First-principles data

Li<sub>4</sub>Fe<sub>3</sub>CoO<sub>8</sub> (#166)
functional: DFT-PBEsol
volume per atom: 8.6 Å³ per atom

GaAl<sub>7</sub>As<sub>8</sub> (#115), +2% biaxial strain in the (001) plane
functional: PET-OMat-S+D3(BJ) (machine-learned potential)
volume per atom: 23.2 Å³ per atom

GeSi<sub>4</sub> (#166)
functional: DFT-PBE
volume per atom: 21.0 Å³ per atom

InGaPAs (P3m1)
functional: PBE+D3(BJ)
volume per atom: 24.3 Å³ per atom

In<sub>2</sub>GaSe<sub>2</sub>S<sub>2</sub> (#156), at 8 GPa
functional: PBE+D3(BJ)
volume per atom: 22.0 Å³ per atom

WZrS<sub>4</sub> (#82)
functional: MACE-MPA-0 (machine-learned potential)
volume per atom: 26.6 Å³ per atom

Nd<sub>5</sub>Cr<sub>2</sub>C<sub>6</sub> (#166)
functional: DFT-PBE
volume per atom: 16.7 Å³ per atom

HfTi3O8 (P2), +1% uniaxial strain along [001]
functional: MACE-MPA-0 (machine-learned potential)
volume per atom: 11.1 Å³ per atom

GaAlB<sub>2</sub>N<sub>4</sub> (#187), at 2 GPa
functional: MACE-MPA-0+D3(BJ) (machine-learned potential)
volume per atom: 10.4 Å³ per atom

HfZrSe<sub>4</sub> (#164), +2% biaxial strain in the (0001) plane
functional: DFT (LDA)
volume per atom: 24.2 Å³ per atom

FeSnF<sub>4</sub> (#65)
functional: DFT-PBE
volume per atom: 15.9 Å³ per atom

Li2NiMn3O8 (R-3m)
functional: SevenNet-l3i5+D3(BJ) (machine-learned potential)
remark: not the ground state
volume per atom: 10.1 Å³ per atom